{"formula": "Ta", "sg": "Im3̄m, no. 229", "case": "lithium on a lattice site (Li_Ta)", "xc": "r²SCAN", "ΔV_rel, 216-site supercell [Å3]": -3.2, "shortest defect–Ta distance [Å]": 2.85, "Q_Bader(Li), defect atom [e]": 0.82}
{"formula": "amorphous HfSiO4", "case": "reaction Si-O + H2 → Si-H + H-O of one molecule with one Si-O bond, at one 1.6 Å bond picked for a low product, with the attacked Si bonded to 4 O, and the leaving O to 2 Si at an angle of 130° to the bond, in the product", "xc": "r2SCAN+rVV10", "remark": "a learned potential made the glass; the attacked bond doesn't fully break", "Bader charge on the attacked Si atom [e]": 3.13, "Bader charge of the leaving oxygen [e]": -1.53, "q_Bader(attacking H of the molecule) [e]": -0.66, "net Bader charge on the transferring H [e]": 0.67}
{"formula": "amorphous HfO2 with 6.7 OH per nm²", "case": "reaction O-H* + Hf(NEtMe)4 → O-Hf(NEtMe)3* + HNEtMe (Hf(NEtMe)4 = tetrakis(ethylmethylamido)hafnium) at a full inhibitor layer of butylphosphonic acid (bound by BuPO3H2 + OH* → PC4H10O3* + H2O; 3.3 per nm²), less one molecule per cell,, 1.19 nm² cell, gas at 10 Pa", "xc": "transition-state theory on HSE06-D3(BJ)//r2SCAN+rVV10", "remark": "not checked against measurements; one patch of a glass that a learned potential made; with estimated vibrations", "decadic logarithm of the rate coefficient in s⁻¹ for reaction out of the adsorbed state at 250 °C": 3.6}
{"formula": "aq. H₂O₂ oxidation of Si(SiH₃)₂(OH)-GeH₃ (Si-Ge bond, SiGe cluster model)", "case": "3 further explicit waters, etchant at 1 mol/L, multistep oxidation", "xc": "PBE0-D3(BJ)/SMD//B3LYP-D4", "remark": "this method missed its lab check; ωB97M-V's barriers for Ge and SiGe are far above those from measured etch rates", "Gibbs free energy barrier at 25 °C (largest rise from the reactants or any preceding minimum) [kJ mol⁻¹]": 82.9, "log10(k_Eyring/s⁻¹) per bond at 25 °C with 1 mol/L etchant": -1.7}
{"formula": "low-density amorphous InGaZnO₄ (4.75 g/cm³)", "case": "In atom (bonded to 5 O; 3.54 Å from the defect) at an O vacancy (charge +2; the missing O was bonded to 1 In and 3 Zn; nearest metals In at 2.0 Å, Zn at 2.0 Å, Zn at 2.3 Å, Zn at 3.1 Å and Zn at 3.2 Å)", "xc": "r²SCAN", "remark": "not checked against measurements; a learned potential made the glass; without the cell's charged background, about 0.2 eV higher per unit of positive charge; with the core hole its sign may differ", "initial-state indium 1s core-electron binding energy minus its mean value in the film without defects [eV]": 0.25, "initial-state In 1s core-level binding energy shift relative to the same atom in the defect-free structure [eV]": 0.08}
{"formula": "a-InGaZnO (In:Ga:Zn = 5:1:6)", "case": "In atom (bonded to 5 O at 2.04 to 2.27 Å), defect-free, quenched sample 1", "xc": "r²SCAN", "remark": "such values missed their lab check, which had only other elements; a learned potential made the glass", "¹¹⁵In C_Q [MHz]": -113, "ηQ": 0.10}
{"formula": "SiO₂ (amorphous, dried, strained and exposed Si, free OH: 1.4/nm²)", "case": "Ga atom (in C2H6Ga; bonded to 2 C, and to O of the surface) of reacted GaMe3 (split into C2H6Ga (on O) and CH3 (on Si)), coverage 0.69 per nm²", "xc": "HSE06 ΔSCF on r2SCAN+rVV10 geometries", "remark": "its lab check passed, but had no case like this; one small patch, and a learned potential made the glass; the surface is metastable, as it has a lower form; its calibration, in a metal, may not carry over; other products may be lower", "Ga 2p3/2 core-electron binding energy (CEBE) from the adsorbate-free substrate's vacuum level on a scale anchored to one measured line [eV]": 1123.71}
{"formula": "TiNBr* → TiN* + Br* on the N/Ti-terminated TiN(100) surface", "xc": "RPBE//rev-vdW-DF2", "remark": "this method puts whole depositions too far uphill", "reaction energy E_rxn, non-interacting separate adsorbates [eV]": 1.04}
{"formula": "asymmetric coincidence-site-lattice GB in bcc Mo, Σ = 75, 52.2°, (3 4̄ 0)/(2 1̄1 10), with F interstitial", "case": "site ranked 41 of 129 from the most stable by a learned potential, 0.67 solute atoms per nm²", "xc": "r²SCAN", "remark": "it moved off that site as it relaxed", "shortest F-Mo contact [Å]": 2.09, "Bader charge qB of the F impurity [e]": -0.81, "Voronoi cell volume of the F solute [Å3]": 13.9}
{"formula": "wurtzite AlN with silicon substituted on 6.25% of cation sites and a compensating cation-vacancy concentration of 2.08% of cation sites", "case": "(0001) film at +3% biaxial strain, one quasi-random Al44Si3N48 cell", "xc": "GGA-PBEsol", "remark": "not checked against measurements", "a [Å]": 3.197, "c-axis lattice constant [Å]": 4.877}
{"formula": "bare Ir(111)", "case": "Cl atom (in Cl3Si; bonded to Si, and to Ir of the surface) of reacted Si2Cl6 (split into Cl2Si (on Ir), Cl3Si (on Ir) and Cl (on Ir)), coverage 0.98 per nm²", "xc": "r2SCAN+rVV10", "remark": "other products may be lower", "bond length d(Cl-Si) [Å]": 2.17, "Cl–Ir bond length to the surface [Å]": 2.55, "z coordinate relative to the highest non-hydrogen atom of the slab without adsorbate [Å]": 2.6}
{"formula": "interstitial O₂ molecule in amorphous In-Ga-Zn oxide (In:Ga:Zn = 1:3:6)", "case": "at a site beside a void where it rests at charge 0 as a triplet O2 molecule, with O bonded to Zn at 2.32 Å, and O bonded to no metal", "xc": "HSE", "remark": "a learned potential made the glass; not checked against measurements, and a related check on crystals missed; one site in one model", "(0/−) level's depth below the conduction band minimum [eV]": 1.17}
{"formula": "amorphous In-Ga-Zn oxide (In:Ga:Zn = 4:1:1)", "case": "Zn atom (neighbours O at 1.91, 2.02, 2.16 and 2.16 Å; H at 1.73 Å; nearest metal In at 2.98 Å; 1.73 Å from the defect) at an O vacancy holding one H (charge -1; as H on metal; the missing O was bonded to 2 In, 1 Ga and 1 Zn; nearest metals Zn at 1.8 Å, In at 1.8 Å, Zn at 2.5 Å, In at 2.7 Å and In at 3.5 Å)", "xc": "r²SCAN", "remark": "such values missed their lab check; a learned potential made the glass; it may ionize in a larger cell; metals trap two of the electrons, and in HSE06 such forms are almost never as stable as charge +1; the sign means little, as η is near 1", "nuclear quadrupole coupling constant C_Q of ⁶⁷Zn [MHz]": 19.1, "ηQ": 0.89}
{"formula": "LaMg₂Ni", "sg": "Cmcm, no. 63", "case": "r2SCAN structure, axes a < c < b", "xc": "r2SCAN + spin-orbit coupling + Boltzmann transport with a constant mean free path", "remark": "the same calculation in r2SCAN missed its lab check; a component's sign depends on the scattering that is assumed; so anisotropic that a polycrystal's value can lie far from the mean", "295 K ordinary Hall coeff. (low field, B along a, − for electrons, + for holes) [×10⁻¹⁰ m³/C]": 9.05, "normal Hall coefficient at 295 K (low field along b, negative for n-type conduction) [×10⁻¹⁰ m³/C]": 1.08, "low-field ordinary Hall coefficient RH at 295 K for B ∥ c [×10⁻¹⁰ m³/C]": -2.65, "ordinary Hall effect (OHE) coefficient averaged over orientations at 295 K (weak field, negative for electrons) [×10⁻¹⁰ m³/C]": 2.50}
{"formula": "Au", "sg": "Fm3̄m, no. 225", "case": "free-standing 0.47 nm diameter [100] nanowire, 4 atoms per repeat, 300 K, current along the wire", "xc": "r²SCAN", "remark": "not checked against measurements", "ballistic conductance for a Fermi level shift of -0.2 eV [G₀]": 2.95, "ballistic conductance for a Fermi level shift of -0.1 eV [G₀]": 3.00, "ballistic conductance for a Fermi level shift of +0.1 eV [G₀]": 3.00, "ballistic conductance for a Fermi level shift of +0.2 eV [G₀]": 3.04}
{"formula": "gaseous TiCp⁻", "case": "triplet, anion of: (cyclopentadienyl)titanium", "xc": "ωB97X-D3(BJ)", "remark": "a ground state's spin is unsure", "smallest titanium–carbon internuclear separation (central atom to ligand) [Å]": 2.424, "center-to-ligand d_max(Ti–C) [Å]": 2.493}